First-principles data

At the PBE level, hexagonal Hf3 N8 Si3 [No. 174] (using the Ge3Si3N8 cell parameters) shows a lowest optical phonon at the zone centre (negative if imaginary) of -428.4 cm⁻¹.